{"formula": "Cu2HgSnTe4", "sg": "I-42m", "xc": "BLYP", "calculated gap between filled and empty levels [eV]": 0.000}
{"formula": "stannite-type Cu2CdSnSe4", "case": "Pt substitutional on Cu, 1 in 8", "xc": "DFT (LDA)", "calculated gap between filled and empty levels [eV]": 0.000}
{"formula": "WMo3", "sg": "Fm-3m, no. 225", "xc": "hybrid DFT (HSE06)", "calculated gap between filled and empty levels [eV]": 0.000}
{"formula": "thortveitite-type Mn2P2O7", "case": "Fe substitutional on Mn, 1 in 8", "xc": "DFT (PBEsol)", "remark": "not the ground state", "calculated gap between filled and empty levels [eV]": 0.169}
{"formula": "SrCu2B2O6", "sg": "I4/mcm, no. 140", "xc": "hybrid DFT (HSE06)", "remark": "not the ground state", "calculated gap between filled and empty levels [eV]": 3.356, "largest spin moment on one atom [μB]": 0.735}
{"formula": "thortveitite-type In2Ge2O7", "case": "Ag substitutional on In, 1 in 6", "xc": "GW (G0W0 from r²SCAN)", "calculated gap between filled and empty levels [eV]": 1.977}
{"formula": "PbS", "sg": "P6_3/mmc, no. 194", "xc": "MS0", "calculated gap between filled and empty levels [eV]": 0.162}
{"formula": "CdHg2SSe2", "sg": "Cm", "xc": "SG4", "calculated gap between filled and empty levels [eV]": 0.000}
{"formula": "stannite Cu2CdGeSe4", "case": "Mn substitutional on Cd, 1 in 4", "xc": "DFT (PBEsol)", "calculated gap between filled and empty levels [eV]": 0.000}
{"formula": "Ti2Fe3As2", "sg": "R3m, no. 160", "case": "Y substitutional on Ti (13-fold site), 25% Y", "xc": "DFT (r2SCAN)", "remark": "doubtful: the moment doesn't fit the electron count, so bands are partly filled on this k-mesh", "calculated gap between filled and empty levels [eV]": 0.000}
{"formula": "MgBi2O6", "sg": "P42/mnm", "case": "Re substituting for Bi, 1 in 8", "xc": "hybrid DFT (HSE06)", "calculated gap between filled and empty levels [eV]": 0.000}
{"formula": "In3Al3As2Sb4", "sg": "Cm, no. 8", "xc": "r²SCAN+SOC", "calculated gap between filled and empty levels [eV]": 0.037}